According to r2SCAN, Ag2InGa (R3m) has a G-modulus of 9.0 GPa, an elastic modulus (E) of 25.9 GPa, a negative ratio of transverse to axial strain of 0.44, a density ρ of 8.79 g cm⁻³, a bulk modulus under hydrostatic loading of 73.4 GPa and an AU of 32. At the r2SCAN level, TmAl3 (Pm-3m) shows a G-modulus of 73.3 GPa, an elastic modulus (E) of 172 GPa, a negative ratio of transverse to axial strain of 0.17, a density ρ of 5.62 g cm⁻³, a bulk modulus under hydrostatic loading of 87.0 GPa and an AU of 0.00. In experiments on it, the density is 5.598 g/cm³ (X-ray density). According to r2SCAN, ZrNb2Al2 (P4/mbm) has a G-modulus of 97.2 GPa, an elastic modulus (E) of 238 GPa, a negative ratio of transverse to axial strain of 0.23, a density ρ of 6.07 g cm⁻³, a bulk modulus under hydrostatic loading of 145 GPa and an AU of 0.19. At the r2SCAN level, Sr2ZnSnS5 (Cmc21) shows a G-modulus of 23.7 GPa, an elastic modulus (E) of 60.7 GPa, a negative ratio of transverse to axial strain of 0.28, a density ρ of 4.11 g cm⁻³, a bulk modulus under hydrostatic loading of 45.0 GPa and an AU of 1.4.